## NiZr₂S₄ (C2/m, #12)
r²SCAN results
magnetic moment: 0.00 μB/atom

## CaAg8Zn4 (I4/mmm)
PBEsol results
magnetic moment: 0.00 μB/atom

## EuBr3 (Cmcm)
r2SCAN+rVV10 results
remark: the magnetic order is undecided
magnetic moment: 1.51 μB/atom

## ZrPt2Cu (Pmmn)
r²SCAN results
magnetic moment: 0.00 μB/atom

## Ca₂PN₃ (Cmc2₁, #36)
r²SCAN results
magnetic moment: 0.00 μB/atom

## orthorhombic perovskite TbCoO₃
r2SCAN+rVV10 results
remark: 4f moments left out
magnetic moment: 0.00 μB/atom

## Sc₆Pt₅Ga (Cmmm, #65)
r²SCAN results
magnetic moment: 0.00 μB/atom

## Zr₄GeSi₇ (P1̄, #2)
r²SCAN results
magnetic moment: 0.00 μB/atom

## SnGe₇ (P4̄3m, #215)
r²SCAN results
magnetic moment: 0.00 μB/atom

## NbIr₃ (Pm3̄m, #221)
r²SCAN results
magnetic moment: 0.00 μB/atom

## Na₅YO₄ (Pbca, #61)
r2SCAN+rVV10 results
magnetic moment: 0.00 μB/atom

## Pr3NbO4Br6 (P63/m)
r2SCAN+rVV10 results
remark: 4f moments left out
magnetic moment: 0.00 μB/atom

## AgCd₂GaTe₂S₂ (Fmm2, #42)
r2SCAN+rVV10 results
magnetic moment: 0.00 μB/atom

## LiBaSb (P4/nmm, #129)
r²SCAN results
magnetic moment: 0.00 μB/atom

## Ti2MoCu (Fm-3m)
r²SCAN results
magnetic moment: 0.00 μB/atom

## Ba3In2O5F2 (I4/mmm)
r2SCAN+rVV10 results
magnetic moment: 0.00 μB/atom

## La₂ZnO₄ (Cmce, #64)
r2SCAN+rVV10 results
magnetic moment: 0.00 μB/atom

## LiCa₄Ag₃ (Pmm2, #25)
r2SCAN+rVV10 results
magnetic moment: 0.00 μB/atom

## La₄B₆O₁₅ (C2/c, #15)
r²SCAN results
magnetic moment: 0.00 μB/atom

## TiP-type HfP
r²SCAN results
magnetic moment: 0.00 μB/atom

## KCaBr3 (Pnma)
r2SCAN+rVV10 results
magnetic moment: 0.00 μB/atom

## beta-Zn₂P₂O₇
r²SCAN results
magnetic moment: 0.00 μB/atom

## ZrTiMo (Imma, #74)
r²SCAN results
magnetic moment: 0.00 μB/atom

## Zr2Si (I4/mcm)
r2SCAN+rVV10 results
magnetic moment: 0.00 μB/atom

## PbIn₃₁N₃₂ (Pm3̄m, #221)
r2SCANh results
magnetic moment: 0.00 μB/atom

## La2C2Te (C2/c)
r²SCAN results
magnetic moment: 0.00 μB/atom

## MnMo₁₇N₃₆ (Cm, #8)
r²SCAN results
magnetic moment: 0.02 μB/atom

## BaPdSi (P213)
MS2 results
magnetic moment: 0.00 μB/atom

## Ba₃Ta₂O₇ (I4/mmm, #139)
r2SCAN+rVV10 results
magnetic moment: 0.00 μB/atom

## BaNdInO4 (P21/c)
r²SCAN results
remark: 4f moments left out
magnetic moment: 0.00 μB/atom

## HgZn₁₆Be₁₅Se₃₂ (I4̄, #82)
B3LYP results
magnetic moment: 0.00 μB/atom

## Ca2Cu2Ga (Immm)
r²SCAN results
magnetic moment: 0.00 μB/atom